Computed values

DFT-r2SCAN run on BeGeAsP (#24) finished: mean atoms-in-molecules (AIM) charge on Be = 1.59 e, mean atoms-in-molecules (AIM) charge on Ge = 0.63 e, mean atoms-in-molecules (AIM) charge on As = -1.01 e, mean atoms-in-molecules (AIM) charge on P = -1.20 e
DFT-r2SCAN run on Pd₁₂Pt₅Au (#12) finished: mean atoms-in-molecules (AIM) charge on Pd = 0.08 e, mean atoms-in-molecules (AIM) charge on Pt = -0.17 e, mean atoms-in-molecules (AIM) charge on Au = -0.12 e